Calculations on a C atom (bonded to 1 C at 1.48 Å and 4 Si at 1.70 to 2.06 Å; 2.4 Å from the defect's centre; 4.0 Å into the 4H-SiC from the interface at the C face (000-1) of 4H-SiC) at interstitial C (charge -2; 5.9 Å into the 4H-SiC from the interface at the C face (000-1) of 4H-SiC) in a stack of SiO2 on the polar faces of 4H-SiC with HSE06 ΔSCF (remark: atoms' shifts narrowly missed their lab check; one small model of the interface; includes a wider rearrangement of the stack; atoms move off their sites) yield a C 1s core-level shift (CLS) referenced to the same atom in the defect-free cell of -2.49 eV. With r²SCAN+rVV10 with HSE06 band edges, we obtain for Ge on Sn's site in alpha-SnO (space group P4/nmm) (remark: this method missed its lab check) an only stable charge state of 0.00 e.